DFT results

Calculations on a surface Ru atom (bonded to 9 Ru, and to Hf of the adsorbate; level with the adsorbate-free surface's top heavy atom) beside intact adsorbed HfCp2Cl2 on bare Ru(0001) (coverage 0.99 per nm²) with r2SCAN ΔSCF on r2SCAN+rVV10 geometries (remark: its lab check passed, but had no case like this; partly dissociated, with a bond stretched by over 18%) yield a Ru 3d5/2 CLS relative to the substrate component of -0.44 eV, an initial-state component of the Ru 3d5/2 binding energy shift with respect to the substrate line of -0.49 eV and a screening component of the substrate-referenced ruthenium 3d5/2 binding-energy shift of 0.05 eV.
With PBEsol ΔSCF on r2SCAN+rVV10 geometries, we obtain for a surface Ru atom (bonded to 6 Al and 4 Ru, and to C and Co of the adsorbate; level with the adsorbate-free surface's top heavy atom) beside intact adsorbed dicobalt hexacarbonyl tert-butylacetylene on bare RuAl(110) (coverage 1.00 per nm²) (remark: its lab check passed, but had no case like this; partly dissociated, with a bond stretched by over 18%; at best metastable, as a reacted form is lower) a Ru 3d5/2 CLS relative to the substrate component of 0.28 eV.
With HSE06 ΔSCF on r2SCAN+rVV10 geometries, we obtain for a Ru atom (in a molecule with no bond to the surface; bonded to 10 C) of intact adsorbed RuCp2 on amorphous Al₂O₃ with 7.2 OH groups/nm² (0.90 nm⁻² coverage) (remark: not checked against measurements; one small patch, and a learned potential made the glass; the surface is metastable, as it has a lower form; less sure for a transition metal in a compound) a core-level Ru 3d5/2 binding-energy shift (relative to Ru bonded to 10 C in gaseous RuCp2) of -0.52 eV.
Calculations on a Ru atom (in O2Ru; bonded to 2 O, and to 2 Si of the surface) of reacted RuO4 (split into O2Ru (on Si) and 2 × O (on Si)) on F/Si(100)-(2×1) (1 ML, one F per dimer atom) (0.85 nm⁻² coverage) with PBEsol ΔSCF on r2SCAN+rVV10 geometries (remark: not checked against measurements; other products may be lower; less sure, as electrons probably drifted into a level that the hole pulls down; less sure for a transition metal in a compound) yield a XPS chemical shift of Ru 3d5/2 vs. Ru bonded to 4 O in RuO₄(g) of -7.02 eV.
With RPBE ΔSCF on r2SCAN+rVV10 geometries, we obtain for a Ru atom (in C8H10O2Ru; bonded to 6 C, and to 2 W of the surface) of the adsorbed product of the step Ru(dmbd)(CO)3 → Ru(dmbd)(CO)2* + CO* (dmbd = 2,3-dimethylbutadiene) on adsorbate-free W (110) facet (0.88 nm⁻² coverage) (remark: not checked against measurements; the product may have lower forms; less sure for a transition metal in a compound) a core-level Ru 3d5/2 binding-energy shift (relative to Ru bonded to 7 C in gaseous Ru(dmbd)(CO)3, after adding the adsorbate-free surface's work function) of -2.24 eV.